Crystal	Symmetry	System	Functional	Remark	m$_{e}$* [m₀]
AlInSc$_{3}$N$_{5}$	No. 107	-	PBEsol	doubtful: the gap is so narrow that the bands may be inverted	0.24
Mo$_{2}$SSe$_{2}$Te	No. 156	+1.5% (0001) biaxial strain	PBE+D3(BJ)	doubtful	0.63